Simulation summary

With DFT-r2SCAN, we obtain for an In atom (bonded to 6 O; 3.66 Å from the defect) at an O vacancy holding one H (charge -1; as H on metal; the missing O was bonded to 2 Ga and 1 Zn; nearest metals Ga at 1.9 Å, Zn at 2.1 Å, Ga at 2.7 Å, Ga at 3.1 Å and Zn at 3.4 Å) in amorphous InGaZnO4 (remark: such values missed their lab check, which had only other elements; a learned potential made the glass; it may ionize in a larger cell; metals trap two of the electrons, and in HSE06 such forms are almost never as stable as charge +1; the sign means little, as η is near 1) an indium-115 quadrupolar coupling C_Q of -166 MHz and a quadrupolar asymmetry of 0.92. Calculations on an In atom (bonded to 6 O; 3.79 Å from the defect) at an O vacancy holding one H (charge -1; as H on metal; the missing O was bonded to 1 In, 1 Ga and 1 Zn; nearest metals Ga at 1.4 Å, In at 1.8 Å, Zn at 2.2 Å, In at 3.2 Å and Zn at 3.3 Å) in amorphous phase of In-Ga-Zn-O with 4:2:3 cation stoichiometry with LAK on r²SCAN geometries (remark: such values missed their lab check, which had only other elements; a learned potential made the glass; it may ionize in a larger cell; metals trap two of the electrons, and in HSE06 such forms are almost never as stable as charge +1) yield an indium-115 quadrupolar coupling C_Q of 228 MHz.